Q³ α-cristobalite SiO2(101) surface (4.9 SiOH nm⁻²), band of the bend of OH bonded to Si (mixed with the Si-O stretch of OH bonded to Si; motion of the slab's own bonds; the higher in wavenumber of 2 such; one mode per cell) at the reacting site before the step O-SiMe3* + AlMe2(OiPr) → O-AlMe(OiPr)* + SiMe4 (earlier: SiMe3(NMe2) binds at O-H and loses NMe2 as HNMe2), cell area 1.6 nm²; DFT-PBEsol (remark: not checked against measurements); infrared intensity (per cell, field normal to the surface) 5.0 km/mol